First-principles data

[SevenNet-0 (machine-learned potential)] ZrReSi (space group P-62m), (10-10) surface, 12.0 Å film: surface energy per unit area = 2.50 J/m^2
[HSEsol] C₂InV (space group R3m, no. 160): calculated bandgap = 1.22 eV